DFT results

According to r²SCAN, RbCsH₄N₂ [Pm] has a ΔEf of -0.40 eV atom⁻¹. At the LDA level, SnInPt₂ [P4/mmm] shows an average volume per atom of 17.5 Å3/atom. At the MACE-MPA-0 (machine-learned potential) level, Sc₂GeO [P6₃/mmc] shows a ΔEf of -1.82 eV atom⁻¹. According to HISS, CaCo2SiP [I4mm] has a density of states within about 0.2 eV of the Fermi energy of 0.190 states/eV per atom. At the HSE12s level, Be2Zn2STe3 [Pmm2] shows a calculated minimum direct energy gap of 2.342 eV. According to PBEsol, TiVGe [I4/mmm] (remark: without LO-TO splitting) has a highest phonon wavenumber at q = 0 (without LO–TO splitting) of 326 cm⁻¹. According to PBEsol, ZnYBC [P4/nmm] has a single-crystal elastic constant C33 of 276.8 GPa, a single-crystal elastic constant C44 of 74.62 GPa, a ν (Hill average) of 0.240, a polycrystalline longitudinal elastic wave velocity vl of 6.447 km s⁻¹, a polycrystalline shear wave velocity of 3.770 km s⁻¹ and a ΘD (elastic) of 531.3 K. According to r2SCAN+D4, LuCdNO [Pmma] (in the unit cell of MgLuNO) has a calculated bandgap of 0.88 eV. According to PBEsol+D3(BJ), Cd₃Zn₂Se₂Te₃ [Imm2] (2 GPa) has a calculated bandgap of 0.87 eV. According to PBEsol+D3, Al₂AuAgO₄ [P-6m2] has a softest optical mode frequency at q = 0 (negative if unstable) of 27.71 cm⁻¹. At the AM05 level, Ga₈P₄As₃Sb [P3m1] shows a calculated bandgap of 0.00 eV. At the PBEsol+D3(BJ) level, Ga₂MgSiN₄ [I-42m] ((001) plane strained biaxially by +1.5%) shows a calculated minimum direct energy gap of 2.901 eV. According to PBEsol, platinum digermanide [Pnnm] ((001) plane strained biaxially by +1%) has a density of states within about 0.2 eV of the Fermi energy of 0.370 states/eV per atom, an energy difference ΔE with respect to the unstrained lattice of 2.982 meV atom⁻¹ and an average in-plane stress (tensile positive) of 2.753 GPa. According to r2SCAN+D3(BJ), AlGa₇S₈ [P3m1] (ε_[11-20] = +1%, uniaxial) has a calculated bandgap of 1.63 eV. According to revTPSS, SnPt₂Ti₂Si [R3m] has a ΔEf of -0.83 eV atom⁻¹. At the PET-OMat-S+D3(BJ) (machine-learned potential) level, CdMgSrH₆ [P312] (remark: doubtful: the cell and its end members may not have kept one structure) shows a mixing enthalpy with respect to P-31m SrMg₂H₆ and P-31m SrCd₂H₆ of -0.257 meV atom⁻¹. According to TM, BeLi₂SiSe₄ [I-4] has an average volume per atom of 20.5 Å3/atom. At the rev-vdW-DF2 level, HgMg₃Te₄ [P-43m] shows a calculated minimum direct energy gap of 1.092 eV. According to BEEF-vdW, TiPtSSe3 [Pm] has a ΔEf of -0.72 eV atom⁻¹. According to PET-MAD-S 1.6 (machine-learned potential), SbGa₂NAs₂ [Imm2] (remark: doubtful: it relaxed to a cell whose proportions differ from the given one's by over 8%; without LO-TO splitting) has a highest phonon wavenumber at q = 0 (without LO–TO splitting) of 381 cm⁻¹. According to PBEsol, CaZrBi2 [R-3m] (-1.2% uniaxial strain along [1-100]) has a softest optical mode frequency at q = 0 (negative if unstable) of 86.18 cm⁻¹. According to r²SCAN, BiMgRbBr₆ [P312] has an average volume per atom of 37.8 Å3/atom. At the SOGGA level, AuGe₂SiP₄ [Fmm2] (remark: doubtful: it relaxed to a cell whose proportions differ from the given one's by over 8%) shows a density of states within about 0.2 eV of the Fermi energy of 0.183 states/eV per atom. At the PBEsol level, Zn₃BeSe₂STe [Cm] shows an average volume per atom of 21.4 Å3/atom.